amorphous MoO3 with 4.1 OH per nm² (a model of molybdenum's native oxide), MoOCl4 adsorbed, 1.46 nm² cell by r2SCAN+rVV10 (remark: one patch of a glass that a learned potential made) -> d(Mo_ads–O_surf), shortest 2.36 angstrom, d(Cl_ads–H_surf), shortest 2.20 angstrom, adsorption-induced elongation of the molecule's longest-stretched Mo-Cl bond 5 %, net Bader charge on the adsorbed molecule 0.04 e
a-SiO2 (4.1 OH/nm²), MoOCl4 adsorbed, A = 1.45 nm² per cell by r2SCAN+rVV10 (remark: one patch of a glass that a learned potential made; the slab has a lower form) -> d(Mo_ads–O_surf), shortest 2.42 angstrom, d(Cl_ads–H_surf), shortest 2.36 angstrom, adsorption-induced elongation of the molecule's longest-stretched Mo-Cl bond 4 %, net Bader charge on the adsorbed molecule -0.02 e